Calculated properties

Crystal; Symmetry; Theory; Result
CrMn6Ge6; No. 191; r²SCAN; "nearest neighbours (Mn–Ge) 2.51 Å; nearest neighbours (Cr–Ge) 2.67 Å"
Ba3O(CO4); No. 140; r²SCAN; "nearest neighbours (C–O) 1.42 Å; nearest neighbours (Ba–O) 2.63 Å"
NaAgHg2Cl6; No. 15; r2SCAN+rVV10; "nearest neighbours (Hg–Cl) 2.43 Å; nearest neighbours (Ag–Cl) 2.65 Å; nearest neighbours (Na–Cl) 2.74 Å"
Ni6Cu5Sn; No. 65; r²SCAN; "nearest neighbours (Ni–Cu) 2.44 Å; nearest neighbours (Ni–Sn) 2.56 Å"
CH8BN; No. 62; r2SCAN+rVV10; "nearest neighbours (H–N) 1.02 Å; nearest neighbours (C–H) 1.09 Å; nearest neighbours (H–B) 1.22 Å"
CoAu3Sn6; P21/c; r²SCAN; "nearest neighbours (Co–Sn) 2.57 Å; nearest neighbours (Au–Sn) 2.75 Å"
C9H8O2S; No. 4; r2SCAN+rVV10; "nearest neighbours (C–H) 1.07 Å; nearest neighbours (C–C) 1.21 Å; nearest neighbours (O–S) 1.45 Å"
Ca8Ru3N8; No. 12; r²SCAN; "nearest neighbours (Ru–N) 1.81 Å; nearest neighbours (Ca–N) 2.39 Å"
CsCu2TcBr8; C2/m; r2SCAN+rVV10; "nearest neighbours (Cu–Br) 2.29 Å; nearest neighbours (Tc–Br) 2.52 Å; nearest neighbours (Cs–Br) 3.62 Å"
K2Zn5P4; No. 63; r²SCAN; "nearest neighbours (Zn–P) 2.36 Å; nearest neighbours (K–P) 3.26 Å"
SrMn3Al9; No. 12; r²SCAN; "nearest neighbours (Mn–Al) 2.58 Å; nearest neighbours (Sr–Al) 3.19 Å"
Ca4Ce3NpN8; No. 166; r²SCAN; "nearest neighbours (Np–N) 2.39 Å; nearest neighbours (Ce–N) 2.41 Å; nearest neighbours (Ca–N) 2.59 Å"
LaMgInBi3; P21/m; r2SCAN+rVV10; "nearest neighbours (In–Bi) 2.94 Å; nearest neighbours (Mg–Bi) 2.95 Å; nearest neighbours (La–Bi) 3.33 Å"
RbCu2Sc3Te6; No. 12; r2SCAN+rVV10; "nearest neighbours (Cu–Cu) 2.58 Å; nearest neighbours (Cu–Te) 2.59 Å; nearest neighbours (Cu–Sc) 2.80 Å; nearest neighbours (Sc–Te) 2.89 Å; nearest neighbours (Rb–Te) 3.81 Å"
GdHfF7; No. 4; r²SCAN; "nearest neighbours (Hf–F) 2.00 Å; nearest neighbours (Gd–F) 2.21 Å"
ScCu6In6; Immm; r²SCAN; "nearest neighbours (Cu–Cu) 2.64 Å; nearest neighbours (Cu–In) 2.70 Å; nearest neighbours (Sc–In) 3.02 Å"